RPBE//rev-vdW-DF2 predicts that the reaction SiBrI* → SiI* + Br* on Si-terminated TaSi2(10-12) (remark: not checked against measurements) has a reaction energy for separately adsorbed reactants and products of -0.76 eV.

rev-vdW-DF2 gives the reaction CH2* → CH* + H* on Si-terminated C49-TiSi2(021) (axes a < c < b) (remark: not checked against measurements) a reaction energy for separately adsorbed reactants and products of -0.33 eV.

optB88-vdW//r²SCAN+rVV10 gives the reaction [C4H12NSi]* + Ru(chd)(CO)3 → [C4H12NSi]Ru(chd)(CO)2* + CO (Ru(chd)(CO)3 = tricarbonyl(1,3-cyclohexadiene)ruthenium) at a full inhibitor layer of bis(dimethylamino)dimethylsilane (bound by SiMe2(NMe2)2 + H* → SiC4H12N* + C2H7N; 2.1 per nm²) on OH-terminated amorphous SiO₂ (4.1 OH nm⁻²) (1.45 nm² periodic slab model) (remark: not checked against measurements; one patch of a glass that a learned potential made; the separated products may be too high; the slab has a lower form) a ΔE, separated reactants → separated products of 0.58 eV.

RPBE//rev-vdW-DF2 gives dissociation of adsorbed COH into adsorbed OH and adsorbed C on the Si-terminated (112) surface of tetragonal WSi₂ (remark: not checked against measurements; the surface itself rearranges) a reaction energy for separately adsorbed reactants and products of -1.14 eV.

r²SCAN+rVV10//rev-vdW-DF2 predicts that the reaction cyclo[CCCCHCH]* → CCHCHCC* on Ru(10-15) (remark: not checked against measurements) has a reaction energy for separately adsorbed reactants and products of -1.26 eV.

r²SCAN+rVV10//rev-vdW-DF2 gives CH₃CH₂I* → CH₂CH₂I* + H* on W(110) (remark: not checked against measurements) a reaction energy for separately adsorbed reactants and products of -0.78 eV.

r²SCAN+rVV10 gives the etch step *PtF4 + *F → PtF5(g) (the Pt is an adatom, and takes F from the terrace) on Pt(111) with 0.9 F per nm² on its terrace (1.07 nm² cell) (remark: not checked against measurements; its electronic state is in doubt; the initial surface has a lower form) a reaction energy to the adsorbed products, before desorption of 0.25 eV.

rev-vdW-DF2//r²SCAN+rVV10 gives the reaction Hf(OtBu)4 → Hf(OtBu)3* + OtBu* (Hf(OtBu)4 = tetrakis(tert-butoxo)hafnium) on OH-terminated amorphous TiO₂ (4.1 OH nm⁻²) (1.46 nm² periodic slab model) (remark: not checked against measurements; one patch of a glass that a learned potential made; the product is barely a minimum) a ΔEr for forming the adsorbed products from the non-interacting reactants of -1.72 eV.

optB88-vdW//rev-vdW-DF2 gives the conversion of adsorbed CH₃CHO and adsorbed oxygen into adsorbed CH₃CO and adsorbed OH on Mo(110) (remark: not checked against measurements) a reaction energy for separately adsorbed reactants and products of 0.57 eV.

rev-vdW-DF2//r²SCAN+rVV10 predicts that the reaction [C6H6N]* + Hf(MeCp)2Me2 → Me* + [C6H6N]Hf(MeCp)2Me (Hf(MeCp)2Me2 = dimethylbis(methylcyclopentadienyl)hafnium) at a full inhibitor layer of aniline (bound by aniline + OH* → C6H6N* + H2O; 4.2 per nm²), less one molecule per cell, on OH-terminated amorphous HfO₂ (6.7 OH nm⁻²) (1.19 nm² periodic slab model) (remark: not checked against measurements; one patch of a glass that a learned potential made) has a ΔEr for forming the adsorbed products from the non-interacting reactants of -0.41 eV and a ΔE, separated reactants → separated products of 0.64 eV.

r²SCAN+rVV10//rev-vdW-DF2 predicts that the dissociation of adsorbed Mo(NH₂)Cl₅ into adsorbed Mo(NH)Cl₅ and H on Mo/N-terminated β-Mo₂N(001) (remark: this method puts whole depositions too far uphill; may include the slab's own magnetism) has a reaction energy for separately adsorbed reactants and products of 0.42 eV.

r²SCAN+rVV10//rev-vdW-DF2 predicts that PF* → F* + P* on Si-terminated CoSi₂(111) (remark: not checked against measurements) has a reaction energy for separately adsorbed reactants and products of -0.68 eV.

optB88-vdW//r²SCAN+rVV10 predicts that the reaction [C2F3O2]* + MoO2Cl2 → Cl* + [C2F3O2]MoO2Cl* at a full inhibitor layer of CF3COOH (bound by CF3COOH → C2O2F3* + ½ H2; 5.6 per nm²), less one molecule per cell, on clean TiN(100) surface (1.78 nm² periodic slab model) (remark: not checked against measurements) has a ΔEr for forming the adsorbed products from the non-interacting reactants of 0.63 eV.

optB88-vdW//rev-vdW-DF2 predicts that the dissociation of SiHBr₂* into SiHBr* and Br* on the Si-terminated TiSi(210) surface (lattice parameters b < c < a) (remark: not checked against measurements) has a reaction energy for separately adsorbed reactants and products of -0.09 eV.

PBE0-D3(BJ) on r²SCAN+rVV10 geometries predicts that the reaction Si-H + CH3OH → Si-OCH3 + H2 of one molecule with one Si-H bond in hydrogenated amorphous silicon nitride (SiN:H) with 20% H (modelled as Si44N62H26) (at one 1.48 Å bond picked for a low transition state, with the attacked Si bonded to 1 H and 3 N, and the leaving H to 1 Si) (remark: the same calculation in r2SCAN+rVV10 missed its lab check on reaction energies; the glass is a bond-switching model) has a final-state energy relative to the free reactant molecule and pristine glass (by-product in the gas phase, negative if exoergic) of -1.32 eV.

RPBE//rev-vdW-DF2 gives the reaction CH3CHCHN(CH3)CH3* → N(CH3)2* + CH3CHCH* on Ni/Si-terminated NiSi(111) (remark: not checked against measurements) a reaction energy for separately adsorbed reactants and products of -1.26 eV.

rev-vdW-DF2//r²SCAN+rVV10 predicts that the reaction Ru(tmm)(CO)3 → Ru(tmm)(CO)2* + CO (Ru(tmm)(CO)3 = tricarbonyl(trimethylenemethane)ruthenium) at a full inhibitor layer of acetylacetone (enol) (bound by Hacac + NH2* → C5H7O2* + NH3; 3.4 per nm²), less one molecule per cell, on non-crystalline Si₃N₄ with 4.3 surface NH₂ and 4.3 surface NH per square nanometer (1.16 nm² periodic slab model) (remark: not checked against measurements; its edge-sharing tetrahedra may be unusually reactive; one patch of a glass that a learned potential made; the slab has a lower form) has a ΔEr for forming the adsorbed products from the non-interacting reactants of 1.35 eV and a ΔE, separated reactants → separated products of 1.53 eV.

rev-vdW-DF2 gives the elementary step SiCl₂F* → SiCl₂* + F* on the Si-terminated (011) surface of MnP-type RhSi (axes b < a < c) (remark: not checked against measurements) a reaction energy for separately adsorbed reactants and products of -0.50 eV.

optB88-vdW//r²SCAN+rVV10 predicts that the reaction MoF6 → MoF5* + F* on disordered RuO₂ adlayer on Ru(0001) with surface OH coverage of 3.8 per nm² (model of native RuOx on Ru) (1.57 nm² periodic slab model) (remark: not checked against measurements; a structure isn't fully relaxed; its electronic state is in doubt; one patch of a glass that a learned potential made) has a ΔEr for forming the adsorbed products from the non-interacting reactants of -0.74 eV.

rev-vdW-DF2 gives the reaction CH2* → CH* + H* on Rh(211) (remark: not checked against measurements) a reaction energy for separately adsorbed reactants and products of -0.55 eV.

optB88-vdW//rev-vdW-DF2 predicts that CCCC* -> 2 C2* on Si-terminated tetragonal MoSi₂(112) (remark: not checked against measurements) has a reaction energy for separately adsorbed reactants and products of 0.96 eV.

HSE06-D3(BJ)//r²SCAN+rVV10 predicts that the reaction GeCl2(g) → GeCl2* (addition to dangling bonds; the Ge atom bridges the two sites) at the two atoms of one dimer (bare Si and bare Si) on clean Si(001)-(2×1) (2.36 nm² simulation cell) (remark: not checked against measurements; other bonds change too) has an energy of reaction, from isolated reactants to product of -2.33 eV.

RPBE//r²SCAN+rVV10 gives the reaction SiMe3(NMe2) → C5H14NSi* + H* (by C-H scission; SiMe3(NMe2) = (dimethylamino)trimethylsilane) on clean TiC(100) surface (1.21 nm² periodic slab model) (remark: not checked against measurements) a ΔEr for forming the adsorbed products from the non-interacting reactants of 1.72 eV.

r²SCAN+rVV10//rev-vdW-DF2 predicts that SiCl₃CH₃* → SiCl₂CH₃* + Cl* on Ir(111) (remark: not checked against measurements) has a reaction energy for separately adsorbed reactants and products of -1.62 eV.

rev-vdW-DF2//r²SCAN+rVV10 predicts that the etch step *AlBr + *Br → AlBr2(g) (the Al is an adatom, and takes Br from the terrace) on Al(111) with 3.6 Br per nm² on its terrace (1.10 nm² cell) (remark: not checked against measurements; another form of the site takes a further ligand with no barrier) has a reaction energy to the adsorbed products, before desorption of -0.38 eV.

r²SCAN+rVV10 predicts that the reaction HfCl4 → HfCl3* + Cl* at a full inhibitor layer of ethanol (bound by EtOH → C2H5O* + ½ H2; 4.7 per nm²) on bare Cu(111) (1.48 nm² cell) (remark: not checked against measurements; includes a rearrangement of the surface; the inhibitors move aside, over an unknown barrier) has a ΔEr for forming the adsorbed products from the non-interacting reactants of -2.59 eV.

r²SCAN+rVV10//rev-vdW-DF2 gives Cl atom transfer from adsorbed SiCl₄ to the Si-terminated Mo₅Si₃(110) surface, leaving SiCl₃* (remark: not checked against measurements) a reaction energy for separately adsorbed reactants and products of -1.55 eV.

r²SCAN+rVV10//rev-vdW-DF2 gives the reaction CH3CH* → CH3C* + H* on Ni-terminated δ-Ni2Si(100) (axes b < a < c) (remark: not checked against measurements) a reaction energy for separately adsorbed reactants and products of 0.05 eV.

RPBE//rev-vdW-DF2 gives the reaction Ti(CH3)(Cp)* → Ti(CH3)* + (Cp)* on Al-terminated Al3Ti(110) (remark: this method puts whole depositions too far uphill) a reaction energy for separately adsorbed reactants and products of 1.19 eV.

rev-vdW-DF2 predicts that the surface dissociation step PH₃* + * → PH₂* + H* on Al/Co-terminated CoAl(110) (remark: not checked against measurements) has a reaction energy for separately adsorbed reactants and products of -1.10 eV.

rev-vdW-DF2 gives CH₃C(NH)NH₂* → CH₃C(N)NH₂* + H* on Co(0001) (remark: not checked against measurements) a reaction energy for separately adsorbed reactants and products of -0.58 eV.

rev-vdW-DF2//r²SCAN+rVV10 gives the reaction MoO2Cl2 → MoO2Cl* + Cl* (dissociative adsorption) on AlN(101̄0) clean surface (0.93 nm² simulation cell) (remark: not checked against measurements) an energy of reaction, from isolated reactants to product of -4.29 eV.